Calculated properties

Crystal & Space group & Functional & Result \\
\hline
MgCuAu2 & P4/mmm & r²SCAN & mean Bader charge on magnesium atoms 1.63 e; mean Bader charge on copper atoms 0.28 e; mean Bader charge on gold atoms -0.96 e \\
C7H7MgNO6 & C2/c, monoclinic & r2SCAN+rVV10 & mean Bader charge on nitrogen atoms -1.37 e; mean Bader charge on hydrogen atoms 0.42 e; mean Bader charge on magnesium atoms 1.77 e; mean Bader charge on carbon atoms 0.64 e; mean Bader charge on oxygen atoms -1.31 e \\
NaLaSeS & R3m, rhombohedral & r2SCAN+rVV10 & mean Bader charge on sodium atoms 0.86 e; mean Bader charge on lanthanum atoms 1.88 e; mean Bader charge on selenium atoms -1.35 e; mean Bader charge on sulfur atoms -1.39 e \\
PuBr5Cl & Cm, monoclinic & r2SCAN+rVV10 & mean Bader charge on plutonium atoms 2.08 e; mean Bader charge on bromine atoms -0.29 e; mean Bader charge on chlorine atoms -0.64 e \\